Calculated properties

short-circuited Pt(111)/wurtzite Al$_{0.67}$Sc$_{0.33}$N(0001)/Pt(111) capacitor, 8 cation planes thick, ordered alloy with zigzag chains of the rarer cation, fcc Pt strained to fit the film, abrupt single-domain model, with 1/3 N removed for each outermost cation at its top interface, polarized away from the top interface, at the interface that the polarization points away from | r2SCAN+rVV10 (remark: not checked against measurements) | areal density of contacts from the film's N to the electrode's Pt: 7.2 per nm² | shortest length of contacts from the film's N to the electrode's Pt: 2.10 Å | mean length of contacts from the film's N to the electrode's Pt: 2.15 Å | areal density of contacts from the film's Al to the electrode's Pt: 21.7 per nm² | shortest length of contacts from the film's Al to the electrode's Pt: 2.50 Å | mean length of contacts from the film's Al to the electrode's Pt: 2.75 Å